With r2SCAN+U, we obtain for triclinic CaNpO2(SeO3)2 in P-1 a largest spin moment within a sphere of 0.80 μB.
With r2SCAN, we obtain for tetragonal Rb2NaPbF6 in I4/m a largest spin moment within a sphere of 0.17 μB.